Computed values

At the PET-OMat-S (machine-learned potential) level, YTaC2 [R-3m, No. 166] shows a V/N of 13.2 Å³/atom.
According to DFT (PBE), a sheet of Sb4SeS5 has a formation energy of -0.21 eV atom⁻¹.
At the rev-vdW-DF2 level, CoSb2Te4 [R-3m, No. 166] shows a lattice parameter a of 4.064 Å, a lattice parameter c of 40.35 Å, a crystallographic density Dx of 7.017 g/cc, an average nearest-neighbour interatomic distance of 2.840 Å and an average layer spacing d_avg of 13.45 Å.
At the PBE+D3 level, the (111) surface of antifluorite Na2S [Fm-3m] (11.3 Å film) shows a calculated min. direct gap of 2.608 eV.